Calculations on the point defect Nb_Cd in zinc-blende CdTe (space group F-43m) (μ_tot(q = +2) = 1 μB, μ_tot(q = +1) = 2 μB) with HISS yield a configuration coordinate displacement ΔQ for the +2/+1 transition of 3.24 amu^½ Å and a maximum ionic displacement between the +2 and +1 charge states of 0.09 Å.
With DFT (r2SCAN), we obtain for Ta diffusion by exchange with a vacancy in RuAl (space group Pm-3m) (from substitutional Ta on the Ru sublattice plus an Ru vacancy, the most stable pair having Ta on an Al site) a Bader charge on Ta at the saddle point of 1.06 e, a transition-state tantalum magnetic moment of 0 μ_B, a relaxation volume ΔV_rel at the transition state of 11.5 Å3, a minimum Ta-Ru distance at the transition state of 2.41 Å and a minimum Ta-Al distance at the transition state of 2.81 Å.
With DFT (r2SCAN), we obtain for a regular Si-Si bond near the Si4O5N2/Si(001) interface with an Cl atom added (1.0 Å from interface 1 on the Si side) (remark: one site in one model; one charge is only metastable; the passivant doesn't stay bonded at the defect; the defect moves or rebonds away from this site; its rebonding leaves an atom further out short of a bond; the same calculation in HSE06 missed its lab check) a thermodynamic transition level ε(0/-1) relative to the Si valence band maximum of -0.01 eV.
With RPBE//rev-vdW-DF2, we obtain for the reaction Ru(cymene)(tmm)* → Ru(cyclo[C(C(CH3)2)CHCHC(CH3)CHCH])(tmm)* + H* on Ru(0001) precovered with 5.0 O per nm² (1.59 nm² cell, cymene: p-cymene, tmm: trimethylenemethane) a difference in gas-referenced transition-state energy between the covered and clean surfaces (covered − clean) of 0.74 eV.
Calculations on zinc blende ZnO with Se on 4.17% of the anion sites (no external stress, supercell composition Zn48O46Se2) with HSE06 on r2SCAN+rVV10 geometries (remark: not checked against measurements) yield a valence band top measured from that of the wurtzite phase, using anion alignment of 0.01 eV and a lowest unoccupied level relative to that of the wurtzite phase, aligned at the anions of -0.14 eV.
With DFT (r2SCAN), we obtain for the point defect Au_Ge in rutile GeO2 (charge +1, atom: O with 2 Ge at 1.88 to 1.93 Å and 1 Au at 1.97 Å, 2.0 Å from the defect) a ground-state q_Bader(O) of -1.06 e and an O Bader charge variation ΔQ with respect to the perfect lattice of 0.23 e.
With r2SCAN on r2SCAN+rVV10 geometries, we obtain for one Ne atom in ZrSiO4 glass (at one cell's bottleneck, in a ring of 2 Zr, 3 Si and 5 O atoms, centred 1.86 Å from the nearest atom of the undisturbed glass, closest contact Ne to O 2.29 Å) (remark: not checked against measurements; a learned potential made the glass) a percolation barrier for permeation through the glass, measured from the free gas of 1.31 eV and an energy barrier for diffusion along the easiest path through the glass (highest point minus lowest-energy site) of 1.27 eV.
Calculations on an O atom (bonded to 3 Hf at 2.02 to 2.26 Å; 2.4 Å from the defect's centre; 4.5 Å into the monoclinic HfO2(010) from the electrode's outer plane) at an O vacancy (4.4 Å into the monoclinic HfO2(010) from the electrode's outer plane) in a stack of MIM structure with a monoclinic HfO2(010) dielectric and TiN(001) electrodes with LAK ΔSCF on r2SCAN geometries (remark: atoms' shifts narrowly missed their lab check; one small model of the interface; the stack has a lower, rebuilt form) yield a change in the same atom's O 1s binding energy on introducing the defect of 0.26 eV.
With DFT (PBEsol), we obtain for perovskite BaZrO3 with 2 Nd for Ba and 1 Ba vacancy in 8 formula units (lowest arrangement found, stress-free, space group Pmm2, pseudocubic axes a ≤ b ≤ c) (remark: not checked against measurements; the cell is polar, so this may be a frozen ferroelectric's response; includes local shifts around the defects) a formal-charge ionic polarization of 16.4 μC/cm².
Calculations on a Si dangling bond (backed by two Si and one Ge) with added F near the interface of HfO2/SiO2 on Si0.5Ge0.5(001) strained to Si (0.6 Å into the Si0.5Ge0.5 from interface 4, lower (001) face of Si0.5Ge0.5 against SiO2) with HISS (remark: one site in one model; shallow levels aren't counted; a lower structure may be missing) yield a q (E_VBM ≤ EF ≤ E_CBM, Si0.5Ge0.5) of 0.00 e.
With LAK on r2SCAN geometries, we obtain for an O vacancy (charge +1) in amorphous phase of In-Ga-Zn-O with 10:1:1 cation stoichiometry (remark: not checked against measurements; a learned potential made the glass; such forms are almost never the stable ones; most sites may ionize in a larger cell; some sites ionize in HSE06) a σ of the entire EPR pattern (In, Ga and H hfs), avg. of 11 sites of 252.7 mT, a lowest root-mean-square width of the overall ESR hyperfine envelope from In, Ga and H nuclei among 11 sites of 43.4 mT, a SD of the complete ESR hyperfine pattern from In, Ga and H (maximum of 11 sites) of 484.1 mT and a 1σ spread of ΔB_rms for the full ESR pattern from In, Ga and H hyperfine splittings (11 sites) of 154.8 mT.
Calculations on Si (Fd-3m) with Zn on 1.56% of the Si sites (7.7×10²⁰ cm⁻³) (periodic array of neutral dopants, at the undoped r2SCAN lattice, no spin-orbit coupling) with DFT (r2SCAN) (remark: not checked against measurements) yield a computed band gap Eg of the undoped host of 0.779 eV.
Calculations on the point defect Ag_Bi in orthorhombic SrBi2Ta2O9 (space group Cmc21) with hybrid DFT (HSE06) yield a d_min(Ag–O), q = +3 of 1.94 Å, an off-center displacement of Ag (charge state +3) of 0.88 Å, a d_min(Ag–O), q = +2 of 1.98 Å, an off-center displacement of Ag (charge state +2) of 0.74 Å, a d_min(Ag–O), q = 0 of 1.96 Å and an off-center displacement of Ag (charge state 0) of 1.08 Å.
Calculations on the reaction TiCl4 → TiCl3* + Cl* (dissociative adsorption) on bare GaN(10-10) (simulation box cross-sectional area: 0.99 nm2) with r2SCAN+rVV10 (remark: other bonds change too; the saddle covers only a later part of the step; charges from the smooth valence density) yield a summed Bader charge of the atoms from the gas phase at the TS of -0.24 e.
With DFT (PBEsol), we obtain for N diffusion in fcc Cu along the Σ3 (111) symmetric tilt grain boundary with tilt axis [1-10] (remark: the same calculation in r2SCAN missed its lab check) a sum of migration energy along [1-10] and any defect formation energy of 1.10 eV, a sum of migration energy along [11-2] and any defect formation energy of 1.10 eV, an activation energy difference relative to bulk diffusion, along the easiest direction of 0.02 eV and a Qgb,min − Q_bulk + E_seg of -0.06 eV.
Calculations on Mo_Si at the Si core of the basal-plane 30° Shockley partial dislocation in SiC (space group P63mc) (4H polytype, Burgers vector 1/3⟨1-100⟩, line along ⟨11-20⟩, glide plane (0001), core structure: glide set, with its core atoms paired along the line, one defect per 12.3 Å of line) with HSE06 on r2SCAN geometries (remark: not checked against measurements) yield a thermodynamically stable defect charge state at the core, midgap Fermi level of 0.00 e, an equilibrium charge state q in the bulk for EF = E_VBM + Eg/2 of 0.00 e, a charge transition level ε(+1/0) at the dislocation core, relative to the bulk VBM of 1.28 eV, a charge transition level ε(0/-1) at the dislocation core, relative to the bulk VBM of 2.70 eV, a +2/+1 charge-state transition energy in the bulk crystal, away from the dislocation, referenced to the bulk valence band edge of 0.54 eV and a +1/0 charge-state transition energy in the bulk crystal, away from the dislocation, referenced to the bulk valence band edge of 1.19 eV.
Calculations on a Ga atom (bonded to 5 O; 2.38 Å from the defect) at interstitial H (charge +1; as a hydroxyl; nearest metals Ga at 2.4 Å, Ga at 2.5 Å, Zn at 2.5 Å, Ga at 2.6 Å and Ga at 3.4 Å) in gallium zinc oxide (amorphous, 2 Ga per 1 Zn) with DFT (r2SCAN) (remark: not checked against measurements; a learned potential made the glass; includes a lasting rearrangement of the glass; without the cell's charged background, about 0.2 eV higher per unit of positive charge; with the core hole its sign may differ) yield a Ga 1s BE shift (initial state only) vs. mean Ga BE of the defect-free film of -0.47 eV and a Ga 1s binding energy shift without final-state effects, relative to the same atom in the absence of the defect of -0.22 eV.
With LAK on r2SCAN geometries, we obtain for copper-doped CdTe (F-43m) with a dopant concentration of 9.0×10²⁰ atoms/cm³ (6.25% of the cadmium replaced) (ordered doping with neutral centers, lattice parameters constrained to undoped r2SCAN+rVV10 values, excluding spin-orbit coupling) (remark: not checked against measurements; the mass is rough, as the band is strongly mixed) a band velocity at the Fermi surface normalized to the undoped band's (corrected for the dopant array's band folding) of 0.94.
With RPBE on rescaled r2SCAN geometries, we obtain for cleavage through a sheet of interstitial F in the (100) plane of Mo (space group Im-3m) (2.52 F per nm² or 1 per 4 primitive cells of the plane, neutral cell, cut between atomic planes 1.58 Å apart) (remark: not checked against measurements; may be of another magnetic state) an E_seg per F atom (bulk → relaxed cleavage surface, negative values weaken cohesion) of -6.07 eV, a relative change in relaxed work of separation with respect to the pure crystal of -40.5 % and a Griffith work of fracture after relaxation (both fracture surfaces together) of 3.54 J/m2.
With B3LYP-D4/C-PCM, we obtain for the first TS of OH⁻ cleaving the Ge–Si bond of GeH3–SiH3, a SiGe cluster, with N(CH3)4⁺ present, in aqueous solution (3 further explicit waters, etchant at 1 mol/L, its parts already together, direct path with no adduct; at this point: Ge-O forms and Ge-Si breaks) a germanium–silicon separation along the bond to the leaving group of 3.087 Å, a magnitude of the imaginary frequency ν‡ of 58 1/cm, a d(Ge–O) of the forming bond of 1.912 Å and an angle between the forming bond and the leaving-group bond of 171 deg.
With LAK on r2SCAN geometries, we obtain for a Zn atom (bonded to 4 O; 3.19 Å from the defect) at interstitial H (charge -1; as H on metal; nearest metals Zn at 1.6 Å, Zn at 1.6 Å, Zn at 2.8 Å, Zn at 2.9 Å and Zn at 3.2 Å) in gallium zinc oxide (amorphous, 1 Ga per 5 Zn) (remark: such values missed their lab check; a learned potential made the glass; usually not the lowest form at this charge; includes a lasting rearrangement of the glass) a ⁶⁷Zn quadrupolar coupling constant C_Q of -15.1 MHz.
Calculations on a Sn atom (in C5H14NOSn; bonded to O, C and N, and to 2 O of the surface) of the adsorbed product of the step O-Sn(iPr)(NMe2)2* + H2O → O-Sn(iPr)(NMe2)(OH)* + HNMe2 (earlier: Sn(iPr)(NMe2)3 binds at O-H and loses NMe2 as HNMe2) on hydroxylated wz-ZnO(0001) (5.6 μ-OH nm⁻²) (at a coverage of 0.92/nm²) with r2SCAN ΔSCF on r2SCAN+rVV10 geometries (remark: its lab check passed, but had no case like this; the slab has an unscreened polarization field; the slab's own field lowers the top's lines by roughly 0.2 eV against the substrate's; its calibration, in a metal, may not carry over; the product may have lower forms) yield a Sn 3d5/2 core-level binding energy (CLBE, from the surface's pre-adsorption vacuum level, aligned to one measured peak) of 489.25 eV.
With rev-vdW-DF2, we obtain for Pt in place of one Si atom in the top plane of the Mo/Si-terminated tetragonal MoSi2(110) surface (remark: this method missed its lab check on pure metals) an E_f(Pt_Si) with respect to solid Pt and Si of -0.53 eV and an E_seg (vs. equivalent site 4.5 Å deep, negative when this site is preferred) of -2.76 eV.
Calculations on the reaction Ga* + en(g) → Ga(en)* (en = ethylenediamine) at a top Ga atom (originally bonded to 5 F) on GaF3(01-12) at its fivefold site (2.01 nm² cell) with HSE06-D3(BJ)//r2SCAN+rVV10 (remark: not checked against measurements) yield a reaction energy of the ligand's uptake of -3.20 eV.
With r2SCAN+rVV10, we obtain for the reaction H(g) + SiH2Cl* → SiH2* + HCl(g) (abstraction by a radical) at a surface C atom on (110) surface of diamond covered with hydrogen except at the reaction site (adjacent C-H group, surface supercell of 1.07 nm²) a ΔZPE‡ (transition state minus adsorbed state) of 0.00 eV, a zero-point correction to ETS, with the separated reactants as the zero of energy of 0.03 eV, a ZPE shift of the initial-state adsorption energy (before reaction) of 0.03 eV and a change in zero-point energy from the separated reactants to the separated products of 0.09 eV.
Calculations on the Ti(C6H6)2 adsorbate on a C54-type TiSi2(111) slab with Si termination and 7.7 preadsorbed CH3 per nm² (slab area 1.82 × 10⁻¹⁴ cm² per cell) with r2SCAN+rVV10//rev-vdW-DF2 (remark: the same calculation in rev-vdW-DF2 missed its lab check on clean surfaces; the surface itself rearranges) yield an adsorption energy (negative values indicate binding) of -0.60 eV.
Calculations on the reaction GeH3CH3(g) → GeH2CH3* + H* (dissociative adsorption; GeH2CH3 goes to the Si rest atom and H to the Si adatom) at an adatom and the nearest rest atom (bare Si and bare Si) on clean Si(111)-2×2 with adatoms (1.54 nm² cell) with transition-state theory on r2SCAN+rVV10 (remark: this method missed its lab check on barriers) yield a log10 of the reaction rate per free site in s⁻¹ from the gas at 1 Torr and 400 °C of -1.4, a log10 of the reaction rate per free site in s⁻¹ from the gas at 1 Torr and 600 °C of -0.5, a log10 of the reaction rate per free site in s⁻¹ from the gas at 1 Torr and 800 °C of 0.1, a log10 of the reaction rate per free site in s⁻¹ from the gas at 1 Torr and 1000 °C of 0.5, a log10 of the rate constant in s⁻¹ from the adsorbed state at 400 °C of 6.5 and a log10 of the rate constant in s⁻¹ from the adsorbed state at 600 °C of 7.7.
Calculations on the reaction NiCp(NO)* → Ni(NO)* + (Cp)* on Ni/Si-terminated NiSi(111) precovered with 1.9 (Cp) per nm² (1.54 nm² cell) with r2SCAN+rVV10//rev-vdW-DF2 (remark: the same calculation in rev-vdW-DF2 missed its lab check on clean surfaces' barriers; the surface itself rearranges; only an estimate, as no saddle converged) yield an ETS − EIS, with the adsorbed reactant as initial state of 1.70 eV and a transition-state level on the energy profile, with the gas-phase reactant as zero of -1.30 eV.
Calculations on the transfer of one chlorine atom from AlCl3* to the surface, leaving AlCl2*, on Al/Co-terminated CoAl(110) at an initial coverage of 14.3 Al* per nm² (slab area 0.91 × 10⁻¹⁴ cm² per cell) with harmonic transition-state theory on optB88-vdW//rev-vdW-DF2 (remark: the same calculation in rev-vdW-DF2 missed its lab check on clean surfaces' barriers; may be too fast, as any rise to the separated fragments isn't counted) yield a log10 k_fwd (s⁻¹) at 200 °C of 11.2, a log10 k_fwd (s⁻¹) at 300 °C of 11.5, a log10 k_fwd (s⁻¹) at 400 °C of 11.7 and a log10 of the reactive sticking coefficient at 300 °C of 0.0.
Calculations on the gas-phase protolysis Ru(C2H5)Cp(CO)2 + CH3SH → Ru(CH3S)Cp(CO)2 + C2H6 with PBE0-D3(BJ)//ωB97X-D3(BJ) (remark: the same calculation in ωB97M-V missed its lab check on transition metals' reaction enthalpies) yield an enthalpy of reaction at 298 K of -82.9 kJ mol⁻¹.
Calculations on solid Os(tfac)2(CO)2 (molecular crystal, P-1, Z = 2 per primitive cell, hypothetical packing taken from the Ru analogue, ordered model of a disordered structure) with r2SCAN+rVV10//rev-vdW-DF2 (remark: the same calculation in rev-vdW-DF2 missed its lab check on differences between like compounds; melting and decomposition are ignored) yield a log10 vapour pressure (Pa) at 25 °C of -3.1, a log10 vapour pressure (Pa) at 75 °C of -0.2, a log10 vapour pressure (Pa) at 125 °C of 2.0 and a T_subl at p_sat = 1 Torr of 401 K.
With LC-ωPBE-D3(BJ)/SMD//B3LYP-D4, we obtain for the wet-etch step in which aqueous OH⁻ and N(CH3)4⁺ together break the Ge-Si bond of the SiGe model Ge(SiH3)3-SiH3 (reactants plus 3 explicit H2O, preformed etchant complex conc. 1 M, direct non-adduct route) (remark: this method missed its lab check; the change with temperature is unreliable; ωB97M-V's barriers for Ge and SiGe are far above those from measured etch rates) a common logarithm of the transition-state theory (TST) rate per bond per second with 1 molar pre-associated etchant at 80 °C of -9.0.